Simulation summary

Calculations on Pd5SnP (P4/mmm) with r2SCAN yield a plasma energy ħω_p of 4.61 eV, a square root of the mean-square Fermi velocity of 5.36 ×10⁵ m/s, a ρ0λ product of 14.2 ×10⁻¹⁶ Ω m², a smallest intraband plasma frequency of 4.46 eV, a largest principal plasma frequency of 4.89 eV and a figure of merit ρλ along the optimal transport axis of 14.1 ×10⁻¹⁶ Ω m².
Calculations on Zr3Rh2PtZn3 (P-62m) with r2SCAN yield a plasma energy ħω_p of 3.46 eV, a square root of the mean-square Fermi velocity of 3.31 ×10⁵ m/s, a ρ0λ product of 15.1 ×10⁻¹⁶ Ω m², a smallest intraband plasma frequency of 2.84 eV, a largest principal plasma frequency of 4.46 eV and a figure of merit ρλ along the optimal transport axis of 9.55 ×10⁻¹⁶ Ω m².
Calculations on ZrMn6Ge6 (P6/mmm) with r2SCAN yield a plasma energy ħω_p of 1.57 eV, a square root of the mean-square Fermi velocity of 2.34 ×10⁵ m/s, a ρ0λ product of 50.3 ×10⁻¹⁶ Ω m², a smallest intraband plasma frequency of 1.36 eV, a largest principal plasma frequency of 1.94 eV and a figure of merit ρλ along the optimal transport axis of 34.5 ×10⁻¹⁶ Ω m².
Calculations on Sr3In2 (C2/c) with r2SCAN yield a plasma energy ħω_p of 2.24 eV, a square root of the mean-square Fermi velocity of 3.20 ×10⁵ m/s, a ρ0λ product of 34.1 ×10⁻¹⁶ Ω m², a smallest intraband plasma frequency of 2.05 eV, a largest principal plasma frequency of 2.44 eV and a figure of merit ρλ along the optimal transport axis of 30.8 ×10⁻¹⁶ Ω m².
With r2SCAN, we obtain for Mg3PtAg2 (P4/mmm) a plasma energy ħω_p of 7.42 eV, a square root of the mean-square Fermi velocity of 11.1 ×10⁵ m/s, a ρ0λ product of 10.2 ×10⁻¹⁶ Ω m², a smallest intraband plasma frequency of 6.75 eV, a largest principal plasma frequency of 7.73 eV and a figure of merit ρλ along the optimal transport axis of 9.27 ×10⁻¹⁶ Ω m².
Calculations on Zr2MoB6 (P6/mmm) with r2SCAN yield a plasma energy ħω_p of 5.79 eV, a square root of the mean-square Fermi velocity of 6.58 ×10⁵ m/s, a ρ0λ product of 10.1 ×10⁻¹⁶ Ω m², a smallest intraband plasma frequency of 5.55 eV, a largest principal plasma frequency of 5.91 eV and a figure of merit ρλ along the optimal transport axis of 9.99 ×10⁻¹⁶ Ω m².
With r2SCAN, we obtain for Sc2AgGa3 (P3m1) a plasma energy ħω_p of 2.48 eV, a square root of the mean-square Fermi velocity of 4.51 ×10⁵ m/s, a ρ0λ product of 37.0 ×10⁻¹⁶ Ω m², a smallest intraband plasma frequency of 1.67 eV, a largest principal plasma frequency of 2.80 eV and a figure of merit ρλ along the optimal transport axis of 29.7 ×10⁻¹⁶ Ω m².
Calculations on Ag2Au8Zn (C2/m) with r2SCAN yield a plasma energy ħω_p of 7.49 eV, a square root of the mean-square Fermi velocity of 12.0 ×10⁵ m/s, a ρ0λ product of 10.9 ×10⁻¹⁶ Ω m², a smallest intraband plasma frequency of 7.06 eV, a largest principal plasma frequency of 7.79 eV and a figure of merit ρλ along the optimal transport axis of 10.1 ×10⁻¹⁶ Ω m².